Calculated properties

V$_{5}$Ga$_{3}$ (100) surface (space group I-4m2), film thickness 5.5 Å by HSE06 => calculated band gap 0.0 eV
MnNiGe (space group Pnma) by r2SCAN => calculated band gap 0.0 eV
PdNiCu (110) surface (space group I4mm), film thickness 3.7 Å by HSE06 => calculated band gap 0.0 eV
WFeIr2 (space group I4/mmm), (100) surface, 7.7 Å film by mBEEF => calculated band gap 0.0 eV
InAl3PAs3 (space group R3m) by r2SCAN => calculated band gap 1.8 eV
CoNbGe$_{2}$ (100) surface (space group P4/nmm), film thickness 12.9 Å by r2SCAN => calculated band gap 0.0 eV
ZrGe$_{2}$O$_{6}$ (11-20) surface (space group P-31m), film thickness 9.8 Å by HSE06 => calculated band gap 5.4 eV
Ti$_{3}$Mo$_{2}$Al (110) surface (space group P4/mmm), film thickness 9.1 Å by r2SCAN => calculated band gap 0.0 eV